crystal, space group, system, functional, result
orthorhombic lanthanum chromium carbide (LaCr2C2), Fddd, -, r²SCAN, reflectance (450 nm) 41 %; reflectance (550 nm) 46 %; reflectance (633 nm) 49 %; reflectance (650 nm) 49 %
orthorhombic Ta-Nb-Ir compound TaNb12Ir3, Pmmm, 193Ir Mössbauer spectroscopy, r²SCAN, mean isomer shift against Ir metal 1.61 mm/s
monoclinic rubidium strontium beryllium chloride (RbSrBeCl5), C2/c, -, r2SCAN+rVV10, hole mass (at 20° from the normal to the bc plane) 3.1 m_e; hole mass (at 20° from c) 10 m_e; hole mass (along b) 18 m_e
trigonal CaGeF6, P312, -, r2SCAN shifted to the HSE06 gap, refractive index at 589 nm (across c) 1.41; refractive index at 589 nm (along c) 1.42